compound  system  method  shortest Co–Si bond length [angstrom]  longest Co–Si bond [angstrom]  cobalt–zirconium bond distance to the adsorbate [angstrom]
clean Si-Co-Si trilayer-terminated CoSi2(111)  surface Co atom (bonded to 7 Si, and to Zr of the adsorbate; 0.6 Å below the adsorbate-free surface's top heavy atom; one of 3 alike) beside intact adsorbed Zr(NMe2)4, θ = 0.91 nm⁻²  r2SCAN+rVV10  2.26  2.33  3.26